Calculated properties

| Formula | System | Method | Remark | Optical transition level for charge -2 → -1 above E_V of 4H-SiC [eV] | Reorganisation energy released in charge state -1 after vertical charge transition from -2 [eV] | Configuration-coordinate difference ΔQ between the -1 and -2 charge states [amu^½ Å] |
|---|---|---|---|---|---|---|
| C_Si substitutional defect near the SiO2-on-4H-SiC polar-face interfaces (model 3) | a-SiO2/4H-SiC(0001) Si-face, interface 1, 5.1 Å into the a-SiO2, site bonded to 4 O | DFT-HSE06 | one site in one model; one charge is only metastable; includes a wider rearrangement of the stack; its depth differs with its charge; this method missed its lab check; includes rebonding | 0.88 | 2.96 | 10.2 |